Calculated properties

ZnO (zinc monoxide), complex formed by aluminum incorporated on the zinc sublattice and a missing zinc atom, charge +1, spin 1, about Cs symmetry, nucleus: Zn with 4 O at 1.94 to 2.00 Å, 2.0 Å from the atom with the most spin, mean of 2 alike, the lower in isotropic coupling's size of 2 such by r2SCAN on HSE06 geometries => C<sub>Q</sub>(⁶⁷Zn) 13.1 MHz, site spin magnetisation (Voronoi-cell integration) 0.012 electrons
InGaZnO4 in P2/m, vacancy of Zn, Ga and Zn ordered in rows, charge -1, spin 1/2, about Cs symmetry, nucleus: Zn with 4 O at 1.96 to 2.02 Å, 4.39 Å from the atom with the most spin by r2SCAN on HSE06 geometries (remark: this charge is never the stable one) => C<sub>Q</sub>(⁶⁷Zn) 6.25 MHz, site spin magnetisation (Voronoi-cell integration) 0.005 electrons